Calculated properties

Within r2SCAN+rVV10, AgNb3F18 (R-3) is found to have a formation energy of -2.95 eV/atom.
Li8PbHg4Sn3Te16 (P-4) was studied in r2SCAN+rVV10, where its density ρ equals 5.48 g cm⁻³, its E_hull (compound itself excluded from the hull) equals 36 meV per atom and its E_coh equals 2.71 eV/atom.
Within HSE06, LiAlSi2As4 (Pc) is found to have a calculated band gap E_g of 1.75 eV.
Ba3Sc2WO9 (P-3m1) was studied in HSE06, where its formation energy equals -3.13 eV/atom.
Within HSE06, BaBiInS4 (Pnma) is found to have a calculated band gap E_g of 2.25 eV.
La3Ga5SiO14 (P3) was studied in r²SCAN, where its magnetization M equals 0.00 μB/atom.
SrNiO3 (P-3c1) was studied in r2SCAN+U, where its magnetization M equals 0.00 μB/atom.
Within PBEsol, Li6Sr2PbO6 (R-3) is found to have a shear modulus of 51 GPa and a modulus of elasticity of 128 GPa.